DFT results

RPBE gives Mn diffusion along the Σ27 (115)[1-10] symmetric tilt grain boundary in fcc Cu (remark: the same calculation in r2SCAN missed its lab check) an activation energy including any defect formation (along [1-10]) of 1.36 eV and an activation energy including any defect formation (along [55-2]) of 1.56 eV.
RPBE gives W diffusion along the Σ3 (111)[1-10] symmetric tilt grain boundary in fcc Rh (remark: the same calculation in r2SCAN missed its lab check) an activation energy including any defect formation (along [1-10]) of 3.47 eV, an activation energy including any defect formation (along [11-2]) of 3.47 eV, an activation energy in the easiest direction minus the bulk's of -0.43 eV and an activation energy in the easiest direction minus the bulk's, plus the segregation energy of -0.49 eV.
r2SCAN meta-GGA gives W diffusion along the (21-31) twin boundary in hcp Ru (remark: this method missed its lab check) an activation energy including any defect formation (along [-12-1-3]) of 3.21 eV, an activation energy including any defect formation (in the plane, perpendicular to [-12-1-3]) of 3.27 eV, an activation energy in the easiest direction minus the bulk's of -2.06 eV and an activation energy in the easiest direction minus the bulk's, plus the segregation energy of -2.30 eV.
DFT (PBEsol) predicts that P diffusion along the Σ3 (112)[1-10] symmetric tilt grain boundary in bcc Mo (remark: the same calculation in r2SCAN missed its lab check) has an activation energy including any defect formation (along [1-10]) of 3.30 eV, an activation energy including any defect formation (along [11-1]) of 3.59 eV, an activation energy in the easiest direction minus the bulk's of -0.60 eV and an activation energy in the easiest direction minus the bulk's, plus the segregation energy of -0.99 eV.